Calculated properties

At the HSE06-D3(BJ)//r²SCAN+rVV10 with a CCSD(T) cluster correction level, the etch step (*O)SiF3 + HF(g) + HF(g) → *OH + HF(g) + SiF4(g) (HF breaking the last Si-O back bond, with a second HF as the proton's relay; once the site has reacted with 2 HF) on (10-10) face of α-quartz SiO₂ carrying 7.6 vicinal silanol groups per nm² (1.31 nm² slab model) (remark: r2SCAN+rVV10 missed its lab check on barriers; a higher saddle may lie on the way; the saddle covers only a later part of the step) shows an activation barrier (from the adsorbed state) of 1.79 eV and a transition-state energy (relative to the separated reactants) of 0.74 eV.